Computed values

*SiBr3CH3 → *SiBr3 + *CH3 on the Si-terminated (112) facet of tetragonal-phase WSi2 by RPBE//rev-vdW-DF2 (remark: not checked against measurements) -> reaction energy (each species adsorbed separately) -1.19 eV
D022 Al3Ti(112) / 7.3 O atoms per nm² / D022 Al3Ti(112) junction, from bottom to top, no twist between close-packed directions, aligned leads by PBEsol + Landauer transport (remark: the same calculation in r2SCAN missed its lab check on sharp joins of pure metals; an idealized interface; its magnetic state is unsure; a lower structure may exist) -> specific resistance 1.73 fΩ m², mean electron reflection probability 47.0 %, Landauer conductance per area 0.2719 ×10¹⁵ S/m²
ligand-dissociation step Ru(cyclo[C(CHCH3)CHCHCHCHCH])* ⟶ Ru* + cyclo[C(CHCH3)CHCHCHCHCH]* at the Ru(10-11) surface by RPBE//rev-vdW-DF2 (remark: close to its periodic image, so may depend on the cell's size) -> activation barrier from the adsorbed reactant 1.24 eV
MgO (magnesium oxide), Cl_O, defect charge of +1 by HSE06 -> on-site force constant of Cl (in any direction) 14.6 eV/Å²
the gas-phase dissociative ionization e⁻ + MoClBr3 → MoBr3 + Cl⁺ + 2 e⁻ by r2SCAN-D4//ωB97X-D3(BJ) (remark: not checked against measurements) -> thermochemical threshold energy at 0 K 16.73 eV
pseudomorphic Al overlayer on bare WC(0001)-W, 3 atomic layers by r2SCAN+rVV10 -> work function 4.20 eV, shortest distance from the first layer to substrate W 2.78 Å, Bader charge per atom of the first layer 0.61 e, magnitude of the top layer's Hirshfeld spin moment per atom 0.00 μB
decomposition of chemisorbed or physisorbed CH3 to surface-bound CH2 and H on Al/Ir-terminated IrAl(110) by r2SCAN+rVV10//rev-vdW-DF2 (remark: the same calculation in rev-vdW-DF2 missed its lab check) -> activation barrier from the adsorbed reactant 0.39 eV
non-crystalline In–Ga–Zn oxide with [In]:[Ga]:[Zn] = 5:1:3, O atom (bonded to 2 In and 2 Zn; 3.04 Å from the defect) at an O vacancy (charge 0; the missing O was bonded to 2 In and 2 Zn; nearest metals Zn at 1.7 Å, Zn at 1.8 Å, In at 2.4 Å, In at 2.7 Å and Zn at 2.7 Å) by HSE06 on r2SCAN geometries (remark: such values missed their lab check; a learned potential made the glass) -> quadrupole coupling C_Q of ¹⁷O -2.14 MHz
amorphous Al2O3 film surface with an areal OH density of 7.2/nm², reaction O-H* + acetone → O-(acetone·H)*, A = 1.11 nm², P = 10 Pa by transition-state theory on HSE06-D3(BJ)//r2SCAN+rVV10 (remark: r2SCAN+rVV10 missed its lab check on sticking probabilities; includes a surface proton's move; one patch of a glass that a learned potential made; the product can fall back, so it assumes a further step that takes 1 s; the slab has a lower form; with estimated vibrations) -> log10 of the net rate per site in s⁻¹, ignoring competing reactions (150 °C) -17.0, log10 of the net rate per site in s⁻¹, ignoring competing reactions (250 °C) -16.7, log10 of the net rate per site in s⁻¹, ignoring competing reactions (350 °C) -16.5, log10 of the net rate per site in s⁻¹, ignoring competing reactions (450 °C) -16.3
low-density a-InGaZnO4 (ρ = 5.53 g/cm³), O atom (bonded to 3 In and 1 Ga; 3.15 Å from the defect) at an O vacancy holding two H (charge +2; as one H on metal and a hydroxyl; the missing O was bonded to 2 In and 1 Zn; nearest metals In at 2.1 Å, In at 2.1 Å, Zn at 2.6 Å, Zn at 3.6 Å and Zn at 3.6 Å) by HSE06 on r2SCAN geometries (remark: such values missed their lab check; a learned potential made the glass) -> quadrupole coupling C_Q of ¹⁷O -2.49 MHz
cubic BAs (space group F-43m), C on As's site next to interstitial H, in its lowest form at each charge by HSE06 (remark: not checked against measurements) -> relaxation volume (charge 0) -8.5 Å³, slope of the formation energy with tensile biaxial strain in the (001) plane (charge 0) 118 meV/%, slope of the formation energy with tensile strain under uniaxial stress along [110] (charge 0, minimum over orientations) 14 meV/%, slope of the formation energy with tensile strain under uniaxial stress along [110] (charge 0, maximum over orientations) 102 meV/%
reaction CH2CHO(g) → HCO(g) + CH2(g), parent molecule: vinoxy radical by CCSD(T)//ωB97X-D3(BJ) (remark: not checked against measurements) -> bond dissociation energy at 0 K 4.19 eV
the gas-phase reaction cyclo[CH(CH3)CH2CH2CH2CH2] → cyclo[CH2CH2CH2CH2CH] + CH3 by r2SCAN-D4//PBE0-D3(BJ) -> reaction enthalpy at 298 K 319.3 kJ/mol
rutile SnO2, nearest-neighbor V_O–Al_Sn pair, global-minimum configuration found for each charge state by DD-r2SCAN (remark: the supercell may bias an open shell's anisotropy; not checked against measurements) -> lowest principal value of the elastic dipole (positive if it expands the crystal) (charge +2, Fermi level at the valence band top) -22.5 eV, middle principal value of the elastic dipole (positive if it expands the crystal) (charge +2, Fermi level at the valence band top) -6.3 eV, highest principal value of the elastic dipole (positive if it expands the crystal) (charge +2, Fermi level at the valence band top) 8.9 eV
Pbcn-phase Hf0.5Zr0.5O2 with Si substituting 12.5% of the cations, zero pressure, one Hf14Zr14Si4O64 SQS by r2SCAN+rVV10 (remark: not checked against measurements) -> energy relative to the antipolar Pbca phase -68.2 meV per formula unit
C-doped asymmetric Σ75 (3 -4 0)/(2 -11 10) grain boundary (52.2°) in CsCl-type RuAl, putative ground state, 4.5 solutes/nm² by RPBE (remark: not checked against measurements; the solute changed the boundary's structure; a lower structure may exist) -> segregation energy from its most stable site in bulk RuAl (negative if bound) (mean per solute atom) -1.16 eV